Calculated properties

Formula  Symmetry  Theory  Remark  ΔH_f [eV/atom]
BiAlCl6  R-3  r²SCAN+D3(BJ)  doubtful: it includes the strain energy of another functional's geometry  -1.5